Formula, Space group, Case, expt., Functional, Remark, Static dielectric constant κ
monoclinic SnSi₄O₉, No. 5, at the lattice parameters of SnGe₄O₉, -, r2SCAN, -, 16
tetragonal ordered Cs₁.₅Rb₀.₅S, No. 115, under 1 GPa, -, PBEsol, -, 7
wurtzite MgTe, No. 186, [112̄0]–[11̄00] shear strain: +4.5%, "unstrained MgTe (β, wurtzite, P63mc): static permittivity = 6.1", r2SCAN, -, 7
BeZn3Te4, R3m, +2.25% shear strain between [1-100] and [0001], -, PBEsol, -, 11
tetragonal Mg₂SnGeP₄, No. 82, -, -, r2SCAN, -, 11
Cs₂AgBiCl₆ double perovskite, No. 225, ε_biax = -1.6% in the (001) plane, -, r2SCAN, -, 11
tetragonal KBSiS₄, No. 82, -, -, PBEsol, -, 7
tetragonal CdZnGeSe₄, No. 82, -2.4% axial strain in the [100] direction, -, PBEsol, doubtful, 12
weberite-type La3TaO7, Cmcm, "-3% uniaxial strain along [010], other dimensions held", -, r2SCAN, -, 38
tetragonal Cu₄ZrS₄, No. 121, -, -, PBEsol, -, 10
orthorhombic BeCdSeTe, No. 25, -, -, r2SCAN, -, 10
LaZrNbO6, P312, -, -, r2SCAN, -, 30
rhombohedral Na₂LiRhCl₆, No. 146, +1.6% axial strain in the [0001] direction, -, r2SCAN, -, 6
orthorhombic Mg₂GaPN₄, No. 31, "+1.6% biaxial strain parallel to (001), zero out-of-plane strain", -, r2SCAN, -, 9
tetragonal Sc₂InAl₂N₅, No. 107, -, -, PBEsol, doubtful, 116
wurtzite ZnS, P63mc, +0.75% shear strain between [0001] and [1-100], "unstrained ZnS (sphalerite, F-43m): static permittivity = 7.9 (at radio frequency)", SG4, -, 9